Simulation summary

compound  space group  system  method  remark  result  experimental value
Li₃As(0001)  P6₃/mmc  7.8 Å film  G0W0+BSE  -  binding energy Eb of the lowest-energy direct exciton 0.593 eV; first bright exciton energy EX 2.020 eV  -
Ti6TlSnC2  Fm-3m  -  r²SCAN  -  enthalpy of formation -0.63 eV/atom  -
MgZrNi₂Bi₂  I4̄2d  -  PBEsol  -  enthalpy of formation -0.41 eV/atom  -
ordered In₀.₅Ga₀.₅S  C2/c  -  HISS  doubtful  reciprocal of the direction-averaged inverse hole effective mass 0.331 m_0  -
LiScRhSb  F4̄3m  neutral antimony vacancy (V_Sb), 64-atom cell, from the pure elements  LDA  doubtful: it includes the strain energy of another functional's geometry  formation energy E_f 4.69 eV  -
Ti9Zn3CN2  P-3m1  -  PBEsol  -  enthalpy of formation -0.85 eV/atom  -
Ir2PdNi  R-3m  (11-20) surface, 5.4 Å film  r²SCAN  -  electron work function 5.08 eV  -
InAl2As2Sb  Pm  Ti substituting for In (next to 3 As and 1 Sb), 1 in 4  r²SCAN  -  net magnetic moment of the simulation cell (spin only) 1 Bohr magnetons; maximum local spin moment 0.876 Bohr magnetons  -
Co₂AuSi₄  R3̄m  substitutional cadmium on the gold site (Cd_Au), 1 in 4  vdW-DF-C09  doubtful: it includes the strain energy of another functional's geometry  ΔE_sub 0.27 eV  -
half-Heusler MgNiSb  -  substitutional silver on the magnesium site (Ag_Mg), 1 in 8  PET-OMAD-S (machine-learned potential)  -  ΔE_sub 1.26 eV  -
CaLa₂P  -  (112̄0) slab, about 8 Å thick (on the ordered crystal's own axes), with Sr for the outermost Ca  HSE06  -  theoretical electronic band gap 0.00 eV  -
Ta₂VFe₃  R3̄m  neutral tantalum on the vanadium site (Ta_V), 24-atom cell, from the pure elements  PBEsol  -  formation energy E_f 0.76 eV  -
LuPd₂Au₂  C2/m  -  HSE06  -  N(E) within ~0.4 eV of EF 0.346 states/eV per atom  -
NbSn₂PtS₈  P2/m  2D slab, 1 layer  r2SCAN+D3(BJ)  -  mean NN distance 2.453 angstrom; height difference Δz between the highest and lowest atoms 2.871 angstrom; a 6.309 angstrom; b 7.151 angstrom  -
Rh₂Cd₅  Pbam  neutral rhodium vacancy (V_Rh), 28-atom cell  HSE06  -  N(E) within ~0.4 eV of EF 0.338 states/eV per atom  -
Ba₂AgPd₃Zn₄  C222  -  r²SCAN  -  Debye temperature from elastic constants 163.3 K  -
Si  -  substitutional fluorine impurity (F_Si), 1 in 32  GW (G0W0@HSE06)  -  theoretical max. energy gap near EF 0.501 eV; theoretical HOMO-LUMO energy gap ΔEHL 0.501 eV  undoped Si (Fd-3m): band gap 1.17 eV (indirect)
MoN  P3m1  -  OFR2  -  N(E) within ~0.4 eV of EF 0.570 states/eV per atom  -
OsSbTe  P2₁/c  substitutional ruthenium on the osmium site (Ru_Os), 1 in 16  PBEsol  -  ΔE_sub -0.73 eV  -
Ru₆CoAg  P4/mmm  neutral silver on the cobalt site (Ag_Co), 32-atom cell  r²SCAN  -  mean radial displacement of the defect's first coordination shell (positive outward) 0.081 angstrom; displacement d_max of the most displaced host atom 0.095 angstrom  -
YPdGa₂Al₄  P4/mmm  neutral yttrium interstitial (Yᵢ), 32-atom cell  TPSS  -  N(E) within ~0.4 eV of EF 0.347 states/eV per atom  -
LaBiO₃  R3̄  neutral bismuth on the lanthanum site (Bi_La), 30-atom cell, from the pure elements  SG4  doubtful: it includes the strain energy of another functional's geometry  formation energy E_f 5.56 eV  -
Li2MgZrSeS3  Pm  -  GW (G0W0@HSE06)  -  theoretical electronic band gap 1.97 eV  -
Mg₃Nb₆O₁₁  P3̄m1  substitutional calcium on the magnesium site (Ca_Mg) (4-fold site), 1 in 6  HSE06  -  theoretical max. energy gap near EF 1.228 eV; theoretical HOMO-LUMO energy gap ΔEHL 1.228 eV  -
3R-MoS2  R3m  Si substituting for Mo, 1 in 12  r2SCAN+D3(BJ)  -  a 3.190 angstrom; unit-cell edge length c 18.29 angstrom; average distance from the impurity site to the 6 nearest atoms 2.332 angstrom; relative change in mean atomic volume 0.323 %  -
Sc₃Te₄  Pbam  neutral tellurium interstitial (Teᵢ), 28-atom cell  HSE06  -  N(E) within ~0.4 eV of EF 0.194 states/eV per atom  -
Ba5Ta4O15  P-3m1  S substituting for O (site 1 of 3), 1 in 15  LDA  doubtful: it includes the strain energy of another functional's geometry  ΔE_sub 4.24 eV  -
Ti₄GeC₂Bi  P6̄m2  neutral titanium on the bismuth site (Ti_Bi), 32-atom cell  WC  -  N(E) within ~0.4 eV of EF 0.623 states/eV per atom  -
K₂TlVSe₄(001)  I4̄2m  11.4 Å film  BEEF-vdW  doubtful: it includes the strain energy of another functional's geometry  surface energy per unit area 0.22 J/m^2  -
Au₇Cu₂  P6̄2m  substitutional lithium on the gold site (Li_Au) (12-fold site), 1 in 21  MACE-MPA-0 (machine-learned potential)  -  ΔE_sub -1.23 eV  -
K2HfH2F4  Amm2  -  HSE06  doubtful: it includes the strain energy of another functional's geometry  enthalpy of formation -2.47 eV/atom  -
Li₄SrBi₂(112̄0)  R3̄m  11.9 Å film  HSE06  -  surface energy per unit area 0.63 J/m^2  -